First-principles data

Formula & Symmetry & Case & Theory & Remark & Vacuum work function [eV] \\
\hline
MgLaPt$_{4}$Al$_{2}$ (11-20) & R-3m & 6.4 Å film & GGA-PBEsol & - & 4.11 \\
IrAl6Si2 & P-62m & (10-10) surface, 11.5 Å film & mBEEF & doubtful & 3.80 \\